First-principles data

1. ZrSi3C2Ge2 (space group P3m1, no. 156): PET-OMAD-S (machine-learned potential) ΔEf 0.08 eV/atom
2. TaNbO5 (space group P2_1/m, no. 11): DFT-PBEsol ΔEf -2.83 eV/atom
3. ordered Cd0.75Hg0.25S (space group P3m1, no. 156): DFT-r2SCAN ΔEf -0.65 eV/atom
4. ZrZn3 (space group P6_3/mmc, no. 194): SevenNet-0 (machine-learned potential) ΔEf -0.27 eV/atom
5. Sr4Co3ReO12 (space group P4/mmm, no. 123): PBE+U ΔEf -2.30 eV/atom
6. TiTa2AlCo8 (space group P3m1, no. 156): SevenNet-l3i5 (machine-learned potential) ΔEf -0.31 eV/atom
7. TaNb2N3 (space group P-3m1): AM05 (remark: doubtful: it includes the strain energy of another functional's geometry) ΔEf -1.06 eV/atom
8. ordered InP0.25As0.5Sb0.25 (space group Cm, no. 8): optB86b-vdW (remark: doubtful: it includes the strain energy of another functional's geometry) ΔEf -0.13 eV/atom
9. ordered In0.125Ga0.5Al0.375N (space group Cm, no. 8): SevenNet-0 (machine-learned potential) ΔEf -0.77 eV/atom
10. NaSrLaTeO6 (space group F-43m, no. 216): DFT-r2SCAN ΔEf -2.42 eV/atom
11. ordered Ga0.5In0.5As0.5Sb0.5 (space group P3m1, no. 156): PBE+D3 ΔEf -0.21 eV/atom
12. CsCl-type lithium fluoride: DFT-r2SCAN ΔEf -2.91 eV/atom [measured: LiF (Fm-3m): formation enthalpy = -616 kJ/mol (298 K)]